DFT results

Within r2SCAN, Hf2Al (I4/mmm) is found to have a density of states within about 0.2 eV of the Fermi energy of 0.365 states/eV per atom, an average electron speed at the Fermi level of 6.079 10⁵ m/s, a Hill-averaged shear modulus GH of 53.15 GPa, a polycrystalline Young's modulus (Hill) of 138.7 GPa, a C11 of 151.0 GPa and a C12 of 94.45 GPa.
monoclinic NaAuTe₂ (C2/m) (under biaxial strain of -1% in the (001) plane) was studied in PBEsol, where its density of states within about 0.2 eV of the Fermi energy equals 0.181 states/eV per atom, its average electron speed at the Fermi level equals 8.542 10⁵ m/s, its total energy per atom referenced to zero strain equals 1.144 meV atom⁻¹ and its mean in-plane stress (negative in compression) equals -0.556 GPa.
orthorhombic Sc₄SnSe₃ (Cmmm) (at the lattice parameters of Sc₄GeSe₃) was studied in optB88-vdW, where its density of states within about 0.2 eV of the Fermi energy equals 0.465 states/eV per atom.
Within r2SCAN+rVV10, rhombohedral SbBSe (R3̄m) is found to have a density of states within about 0.2 eV of the Fermi energy of 0.125 states/eV per atom, a Hill-averaged shear modulus GH of 26.45 GPa, a polycrystalline Young's modulus (Hill) of 67.71 GPa, a C11 of 141.3 GPa, a C12 of 48.72 GPa and a C13 of 13.42 GPa.
Within LDA, Ta7In (Cmmm) (at 6 GPa) is found to have a density of states within about 0.2 eV of the Fermi energy of 0.772 states/eV per atom.
cubic ScTaMoIr (F4̄3m) (at the lattice parameters of TiTaMoIr) was studied in SCAN, where its density of states within about 0.2 eV of the Fermi energy equals 0.902 states/eV per atom and its average electron speed at the Fermi level equals 3.539 10⁵ m/s.
orthorhombic PdNi₃B₂ (Fmm2) (uniaxial strain ε = -2% along [100]) was studied in LDA, where its density of states within about 0.2 eV of the Fermi energy equals 0.607 states/eV per atom.
Within PBEsol, rhombohedral CaCrF₆ (R3̄m) is found to have a density of states within about 0.2 eV of the Fermi energy of 0.808 states/eV per atom, a degree of spin polarisation around EF of 100 % and a largest local spin magnetic moment μ_spin of 1.605 Bohr magnetons.
Within LDA, AgAuS2 (C2/m) (+0.75% biaxial strain in the (010) plane) is found to have a density of states within about 0.2 eV of the Fermi energy of 0.123 states/eV per atom.
CaCu3Si2 (P6/mmm) was studied in PBEsol, where its density of states within about 0.2 eV of the Fermi energy equals 0.362 states/eV per atom, its Hill-averaged shear modulus GH equals 55.35 GPa, its polycrystalline Young's modulus (Hill) equals 141.1 GPa, its C11 equals 160.1 GPa, its C12 equals 68.62 GPa and its C13 equals 61.58 GPa.
SrPt2As (I-42d) was studied in BEEF-vdW, where its density of states within about 0.2 eV of the Fermi energy equals 0.302 states/eV per atom.
tetragonal Y₂AuAg₃ (P4mm) was studied in r2SCAN, where its density of states within about 0.2 eV of the Fermi energy equals 0.367 states/eV per atom.
rhombohedral Ta₃Ru₄Zn (R3̄m) was studied in N12, where its density of states within about 0.2 eV of the Fermi energy equals 0.559 states/eV per atom.
Within r2SCAN, MoNiAg2Al6 (Amm2) (-1% uniaxial strain along [100]) is found to have a density of states within about 0.2 eV of the Fermi energy of 0.289 states/eV per atom, a total energy per atom referenced to zero strain of 0.641 meV atom⁻¹ and a σ (uniaxial, tension positive) of -1.345 GPa.
1T-HfTe2 (P-3m1) (+1.6% uniaxial strain along [11-20], other dimensions held) was studied in r2SCAN+rVV10, where its density of states within about 0.2 eV of the Fermi energy equals 0.143 states/eV per atom.
monoclinic PtPd₃Ge₄ (Pm) was studied in r2SCAN+rVV10, where its density of states within about 0.2 eV of the Fermi energy equals 0.251 states/eV per atom.
Within r2SCAN, monoclinic Cd₂Pt₆Si (C2/m) (remark: doubtful) is found to have a density of states within about 0.2 eV of the Fermi energy of 0.413 states/eV per atom.
rhombohedral AgSmSe₂ (R3̄m) (at the lattice parameters of NaSmSe₂) was studied in mBEEF, where its density of states within about 0.2 eV of the Fermi energy equals 0.785 states/eV per atom, its average electron speed at the Fermi level equals 1.900 10⁵ m/s, its degree of spin polarisation around EF equals 94.59 % and its largest local spin magnetic moment μ_spin equals 5.322 Bohr magnetons.
monoclinic TaNb₂Si₃Ge₃ (C2) was studied in r2SCAN+SOC, where its density of states within about 0.2 eV of the Fermi energy equals 0.364 states/eV per atom.
tetragonal PdNiGe (P4/nmm) was studied in r2SCAN, where its density of states within about 0.2 eV of the Fermi energy equals 0.161 states/eV per atom.
B2 CdO (at p = 3 GPa) was studied in M06-SX, where its density of states within about 0.2 eV of the Fermi energy equals 0.024 states/eV per atom.
hexagonal TiTe₂ (P6₃mc) was studied in rev-vdW-DF2, where its density of states within about 0.2 eV of the Fermi energy equals 0.521 states/eV per atom.
trigonal TaNbC₂ (P3m1) (at the lattice parameters of TaNbN₂) was studied in r2SCAN, where its density of states within about 0.2 eV of the Fermi energy equals 0.603 states/eV per atom.
Within LDA, rhombohedral PtNiF₂ (R3̄m) (under biaxial strain of +2.4% in the (0001) plane) is found to have a density of states within about 0.2 eV of the Fermi energy of 0.958 states/eV per atom, an average electron speed at the Fermi level of 2.136 10⁵ m/s, a degree of spin polarisation around EF of 5.85 % and a largest local spin magnetic moment μ_spin of 1.574 Bohr magnetons.